Within WC, Cs1 Mg4 P3 (No. 123) is found to have a computed band-gap energy of 1.27 eV.